First-principles data

hexagonal GaN, vacancy-Si pair (V_Ga–Si_Ga), charge -1, C1 symmetry, local vibrational mode: the highest of 6 found about its light atoms, mainly a stretch of N-Si by DFT-r2SCAN (remark: the defect has a further local mode, which wasn't calculated) => harmonic vibrational frequency shift on substituting ³⁰Si for the defect's ²⁸Si -7.4 1/cm, ν_harm(¹⁵N) − ν_harm(¹⁴N) for substitution of one N at a distance of 1.69 Å from the defect Si -22.6 1/cm